Computed values

1. Tc<sub>3</sub>Ni (space group P6<sub>3</sub>/mmc): r2SCAN density 11.11 g/cm³, cohesive energy 5.98 eV/atom, states at Fermi level 0.52 per eV per atom
2. LiFeTeBr (space group P4/nmm): r2SCAN density 4.23 g/cm³, energy above competing phases 49 meV/atom, cohesive energy 3.35 eV/atom
3. K<sub>5</sub>Ru<sub>8</sub>P<sub>9</sub> (space group C2/m): r2SCAN+rVV10 density 4.71 g/cm³, energy above competing phases 21 meV/atom, cohesive energy 4.77 eV/atom, states at Fermi level 0.36 per eV per atom
4. K2Hg2PtCl8 (space group C2/m): r2SCAN+rVV10 density 4.73 g/cm³, energy above competing phases 12 meV/atom, cohesive energy 2.80 eV/atom
5. Li4Mn2AgSb3 (space group Imm2): r2SCAN density 4.90 g/cm³, cohesive energy 2.80 eV/atom
6. SrFe<sub>2</sub>P<sub>4</sub> (space group I4/mmm): r2SCAN density 4.61 g/cm³, energy above competing phases 98 meV/atom, cohesive energy 4.10 eV/atom, states at Fermi level 0.43 per eV per atom
7. ordered In<sub>0.5</sub>Al<sub>0.5</sub>F<sub>3</sub> (space group R-3): r2SCAN density 4.25 g/cm³, energy above competing phases 0 meV/atom, cohesive energy 4.75 eV/atom
8. Ca3NiO4 (space group Pm-3m): PBE density 3.90 g/cm³, energy above competing phases 146 meV/atom, cohesive energy 5.15 eV/atom